## CrNaKN2 [P-1]
r2SCAN results
maximum local magnetic moment: 1.19 μB
magnetization: 0.00 T
energy of the lowest non-ferromagnetic order relative to the ferromagnetic state: -137 meV per magnetic atom